| Compound | System | Method | Remark | Energy with respect to 0.5 KTaO₃ + 0.5 KNbO₃ in their perovskite phases [meV per formula unit] |
|---|---|---|---|---|
| perovskite KTaO3 with 4 Nb for Ta in 8 formula units | one quasi-random cell, stress-free | HSE06 on r2SCAN+rVV10 geometries | not checked against measurements | 12.0 |